Simulation summary

Ba2TaS4 (I4/mmm) by r2SCAN+rVV10, for the best-conducting or the mean polarisation -> E_pl of the lowest plasmon mode (best-conducting or average polarization) 1.20 eV
PbIn2Zr2S4 (P-3m1), wavelength: 633, thickness: 10 by PBEsol, from the optical spectrum -> free-carrier plasma frequency ω_p 4.92 eV
KCu2TaSe4 (Ama2) by r2SCAN+rVV10 -> net magnetization 0.00 μ_B/atom
Ba2PbHfO6 (R-3) by HSE06 hybrid DFT -> theoretical minimum vertical gap between the valence and conduction bands 4.09 eV, volumetric mass density 8.39 g/cm³
Nd4As5Te3 (Pm) by r2SCAN+rVV10 -> volumetric mass density 7.08 g/cm³, decomposition energy ΔE_d (compound minus competing phases) 53 meV per atom, electronic DOS g(E_F) 0.24 per eV per atom
Re3Ir (P63/mmc) by r2SCAN meta-GGA -> volumetric mass density 21.49 g/cm³, E_coh 7.68 eV per atom, electronic DOS g(E_F) 0.77 per eV per atom
rock-salt LaP (Fm-3m) by DFT (PBEsol) -> formation energy per atom -1.56 eV per atom [measured: formation enthalpy -72.2 kcal/mol (NaCl type)]
YAu9 (P4/m) by r2SCAN meta-GGA -> volumetric mass density 16.76 g/cm³, decomposition energy ΔE_d (compound minus competing phases) 26 meV per atom, E_coh 3.78 eV per atom, electronic DOS g(E_F) 0.30 per eV per atom